First-principles data

At the r²SCAN+rVV10 and r²SCAN level, rhombohedral SnP$_{2}$Se$_{6}$ [R3, rhombohedral] (remark: signs depend on the cell's orientation) shows a piezoelectric modulus d$_{11}$ of 0.2 pC/N, a piezoelectric modulus d$_{14}$ of -14.1 pC/N, a piezoelectric modulus d$_{15}$ of 3.3 pC/N, a piezoelectric modulus d$_{22}$ of -1.1 pC/N, a piezoelectric modulus d$_{31}$ of 0.0 pC/N and a piezoelectric modulus d$_{33}$ of 0.7 pC/N.

At the r2SCAN meta-GGA level, half-Heusler HfRhAs (remark: signs depend on the cell's orientation) shows a piezoelectric modulus d$_{14}$ of 3.6 pC/N.

At the r2SCAN meta-GGA level, triclinic Ba$_{2}$Ti$_{11}$O$_{24}$ [P1, triclinic] (remark: signs depend on the cell's orientation) shows a piezoelectric modulus d$_{11}$ of -0.5 pC/N, a piezoelectric modulus d$_{12}$ of 0.6 pC/N, a piezoelectric modulus d$_{13}$ of -0.9 pC/N, a piezoelectric modulus d$_{14}$ of -7.1 pC/N, a piezoelectric modulus d$_{15}$ of -4.9 pC/N and a piezoelectric modulus d$_{16}$ of 6.9 pC/N.

According to r2SCAN meta-GGA, orthorhombic SrCa$_{3}$Ge$_{2}$ [Pmc2$_{1}$, orthorhombic] (remark: signs depend on the cell's orientation) has a piezoelectric modulus d$_{15}$ of 10.5 pC/N, a piezoelectric modulus d$_{24}$ of -5.7 pC/N, a piezoelectric modulus d$_{31}$ of 2.3 pC/N, a piezoelectric modulus d$_{32}$ of -6.9 pC/N and a piezoelectric modulus d$_{33}$ of 6.3 pC/N.

At the r2SCAN meta-GGA level, orthorhombic lithium disilicate [Ccc2, orthorhombic] (remark: signs depend on the cell's orientation) shows a piezoelectric modulus d$_{15}$ of 2.9 pC/N, a piezoelectric modulus d$_{24}$ of 3.5 pC/N, a piezoelectric modulus d$_{31}$ of 4.0 pC/N, a piezoelectric modulus d$_{32}$ of 1.5 pC/N and a piezoelectric modulus d$_{33}$ of -5.7 pC/N.

According to r²SCAN+U and HSE06, tetragonal SrCa$_{3}$Mn$_{2}$O$_{8}$ [P4mm, tetragonal] (remark: signs depend on the cell's orientation) has a piezoelectric modulus d$_{15}$ of 3.4 pC/N, a piezoelectric modulus d$_{31}$ of 0.1 pC/N and a piezoelectric modulus d$_{33}$ of -1.0 pC/N.

At the r2SCAN meta-GGA level, orthorhombic Ca$_{4}$Bi$_{6}$O$_{13}$ [Amm2, orthorhombic] (remark: signs depend on the cell's orientation) shows a piezoelectric modulus d$_{15}$ of -0.3 pC/N, a piezoelectric modulus d$_{24}$ of -14.9 pC/N, a piezoelectric modulus d$_{31}$ of 8.3 pC/N, a piezoelectric modulus d$_{32}$ of -12.4 pC/N and a piezoelectric modulus d$_{33}$ of -3.4 pC/N.

According to r²SCAN+U and HSE06, tetragonal CoGaCrO$_{4}$ [P4$_{1}$22, tetragonal] (remark: signs depend on the cell's orientation) has a piezoelectric modulus d$_{14}$ of 0.0 pC/N.

At the r2SCAN meta-GGA level, tetragonal Ba$_{2}$ZnGe$_{2}$OS$_{6}$ [P-42$_{1}$m, tetragonal] (remark: signs depend on the cell's orientation) shows a piezoelectric modulus d$_{14}$ of -8.3 pC/N and a piezoelectric modulus d$_{36}$ of -3.4 pC/N.

At the r2SCAN meta-GGA level, hexagonal Ca$_{3}$La$_{3}$(BO$_{3}$)$_{5}$ [P6$_{3}$mc, hexagonal] (remark: signs depend on the cell's orientation) shows a piezoelectric modulus d$_{15}$ of 0.9 pC/N, a piezoelectric modulus d$_{31}$ of 0.3 pC/N and a piezoelectric modulus d$_{33}$ of -0.4 pC/N.

According to r²SCAN+U and HSE06, monoclinic lithium titanium pyrophosphate [P2$_{1}$, monoclinic] (remark: signs depend on the cell's orientation) has a piezoelectric modulus d$_{34}$ of 3.1 pC/N and a piezoelectric modulus d$_{36}$ of 0.2 pC/N.

According to r2SCAN meta-GGA, rhombohedral MgGa$_{2}$SnO$_{6}$ [R3, rhombohedral] (remark: signs depend on the cell's orientation) has a piezoelectric modulus d$_{11}$ of -1.0 pC/N, a piezoelectric modulus d$_{14}$ of 1.4 pC/N, a piezoelectric modulus d$_{15}$ of 8.3 pC/N, a piezoelectric modulus d$_{22}$ of 1.9 pC/N, a piezoelectric modulus d$_{31}$ of 0.5 pC/N and a piezoelectric modulus d$_{33}$ of 2.8 pC/N.

At the r²SCAN+U and PBEsol+U level, monoclinic Ni$_{2}$GaS$_{3}$ [Cc, monoclinic] (remark: signs depend on the cell's orientation) shows a piezoelectric modulus d$_{31}$ of 0.6 pC/N, a piezoelectric modulus d$_{32}$ of -0.5 pC/N, a piezoelectric modulus d$_{33}$ of 1.8 pC/N and a piezoelectric modulus d$_{35}$ of -0.4 pC/N.

According to r²SCAN+rVV10 and r²SCAN, monoclinic Y$_{2}$Ag$_{2}$Te$_{3}$Se [Cm, monoclinic] (remark: signs depend on the cell's orientation) has a piezoelectric modulus d$_{31}$ of 5.2 pC/N, a piezoelectric modulus d$_{32}$ of -7.1 pC/N, a piezoelectric modulus d$_{33}$ of 1.0 pC/N and a piezoelectric modulus d$_{35}$ of -1.3 pC/N.

According to r2SCAN meta-GGA, orthorhombic barium indate (remark: signs depend on the cell's orientation) has a piezoelectric modulus d$_{15}$ of -7.9 pC/N, a piezoelectric modulus d$_{24}$ of -2.0 pC/N, a piezoelectric modulus d$_{31}$ of -6.6 pC/N, a piezoelectric modulus d$_{32}$ of 0.9 pC/N and a piezoelectric modulus d$_{33}$ of 5.1 pC/N.

At the r2SCAN meta-GGA level, tetragonal spinel lithium zinc niobate (remark: signs depend on the cell's orientation) shows a piezoelectric modulus d$_{14}$ of -1.6 pC/N.

According to r²SCAN+rVV10 and r²SCAN, tetragonal Mg$_{4}$Te$_{3}$Se [P-4m2, tetragonal] (remark: signs depend on the cell's orientation) has a piezoelectric modulus d$_{15}$ of 8.6 pC/N and a piezoelectric modulus d$_{31}$ of 4.5 pC/N.

At the r²SCAN+U and HSE06 level, huntite-type samarium ferroborate (remark: signs depend on the cell's orientation) shows a piezoelectric modulus d$_{11}$ of -10.8 pC/N and a piezoelectric modulus d$_{14}$ of 19.4 pC/N.

At the r2SCAN meta-GGA level, triclinic BaLaZnNbO$_{6}$ [P1, triclinic] (remark: signs depend on the cell's orientation) shows a piezoelectric modulus d$_{31}$ of 4.2 pC/N, a piezoelectric modulus d$_{32}$ of -3.8 pC/N, a piezoelectric modulus d$_{33}$ of -6.7 pC/N, a piezoelectric modulus d$_{34}$ of 15.0 pC/N, a piezoelectric modulus d$_{35}$ of 2.5 pC/N and a piezoelectric modulus d$_{36}$ of 2.4 pC/N.

At the r2SCAN meta-GGA level, monoclinic MgCd$_{2}$O$_{3}$ [Cc, monoclinic] (remark: signs depend on the cell's orientation) shows a piezoelectric modulus d$_{31}$ of -5.5 pC/N, a piezoelectric modulus d$_{32}$ of -5.8 pC/N, a piezoelectric modulus d$_{33}$ of 11.9 pC/N and a piezoelectric modulus d$_{35}$ of 2.1 pC/N.

According to r2SCAN meta-GGA, Sr2ZnHfS5 [Cmc21] (remark: signs depend on the cell's orientation) has a piezoelectric modulus d$_{15}$ of 2.8 pC/N, a piezoelectric modulus d$_{24}$ of -2.1 pC/N, a piezoelectric modulus d$_{31}$ of -0.5 pC/N, a piezoelectric modulus d$_{32}$ of -1.3 pC/N and a piezoelectric modulus d$_{33}$ of 8.6 pC/N.

According to r²SCAN+U and HSE06, trigonal SrCoRuO$_{6}$ [P312, trigonal] (remark: signs depend on the cell's orientation) has a piezoelectric modulus d$_{14}$ of -7.4 pC/N and a piezoelectric modulus d$_{22}$ of -4.1 pC/N.

At the r²SCAN+rVV10 and r²SCAN level, tetragonal In$_{2}$SiTe [I-42d, tetragonal] (remark: signs depend on the cell's orientation) shows a piezoelectric modulus d$_{14}$ of 5.5 pC/N and a piezoelectric modulus d$_{36}$ of 6.0 pC/N.

At the r2SCAN meta-GGA level, cristobalite-type boron arsenate (remark: signs depend on the cell's orientation) shows a piezoelectric modulus d$_{14}$ of 1.5 pC/N, a piezoelectric modulus d$_{15}$ of 3.0 pC/N, a piezoelectric modulus d$_{31}$ of 2.9 pC/N and a piezoelectric modulus d$_{36}$ of 10.2 pC/N.

At the r²SCAN+rVV10 and r²SCAN level, Ga4GeSb2Se [I-42m] (remark: signs depend on the cell's orientation) shows a piezoelectric modulus d$_{14}$ of 8.4 pC/N and a piezoelectric modulus d$_{36}$ of 7.7 pC/N.

According to r²SCAN and HSE06, AgAlCr4Se8 [F-43m] (remark: signs depend on the cell's orientation) has a piezoelectric modulus d$_{14}$ of -3.0 pC/N.

At the r²SCAN+rVV10 and r²SCAN level, Ag2MgSiTe4 [I-42m] (remark: signs depend on the cell's orientation) shows a piezoelectric modulus d$_{14}$ of -4.8 pC/N and a piezoelectric modulus d$_{36}$ of -7.8 pC/N.

At the r2SCAN meta-GGA level, orthorhombic ZnInON [Pca2$_{1}$, orthorhombic] (remark: signs depend on the cell's orientation) shows a piezoelectric modulus d$_{15}$ of 8.7 pC/N, a piezoelectric modulus d$_{24}$ of 9.6 pC/N, a piezoelectric modulus d$_{31}$ of 5.4 pC/N, a piezoelectric modulus d$_{32}$ of 6.0 pC/N and a piezoelectric modulus d$_{33}$ of -12.5 pC/N.

At the r²SCAN and PBEsol+U level, monoclinic Zn$_{4}$MnSe$_{5}$ [Cm, monoclinic] (remark: signs depend on the cell's orientation) shows a piezoelectric modulus d$_{11}$ of 0.4 pC/N, a piezoelectric modulus d$_{12}$ of 0.1 pC/N, a piezoelectric modulus d$_{13}$ of -0.4 pC/N, a piezoelectric modulus d$_{15}$ of 0.2 pC/N, a piezoelectric modulus d$_{24}$ of -0.9 pC/N and a piezoelectric modulus d$_{26}$ of -0.3 pC/N.

At the r²SCAN+U and HSE06 level, monoclinic BaMo$_{2}$O$_{3}$(PO$_{4}$)(P$_{2}$O$_{7}$) [Cc, monoclinic] (remark: signs depend on the cell's orientation) shows a piezoelectric modulus d$_{11}$ of 2.5 pC/N, a piezoelectric modulus d$_{12}$ of -0.1 pC/N, a piezoelectric modulus d$_{13}$ of -0.9 pC/N, a piezoelectric modulus d$_{15}$ of 1.8 pC/N, a piezoelectric modulus d$_{24}$ of -1.1 pC/N and a piezoelectric modulus d$_{26}$ of 3.0 pC/N.

At the r²SCAN+U and HSE06 level, triclinic Sr$_{3}$YCr$_{2}$O$_{8}$ [P1, triclinic] (remark: signs depend on the cell's orientation) shows a piezoelectric modulus d$_{31}$ of 0.4 pC/N, a piezoelectric modulus d$_{32}$ of -0.2 pC/N, a piezoelectric modulus d$_{33}$ of -0.1 pC/N, a piezoelectric modulus d$_{34}$ of -0.4 pC/N, a piezoelectric modulus d$_{35}$ of -0.3 pC/N and a piezoelectric modulus d$_{36}$ of 0.9 pC/N.

According to r2SCAN meta-GGA, hexagonal Hg$_{4}$OF$_{6}$ [P6$_{3}$mc, hexagonal] (remark: signs depend on the cell's orientation) has a piezoelectric modulus d$_{15}$ of 20.8 pC/N, a piezoelectric modulus d$_{31}$ of 2.7 pC/N and a piezoelectric modulus d$_{33}$ of -3.4 pC/N.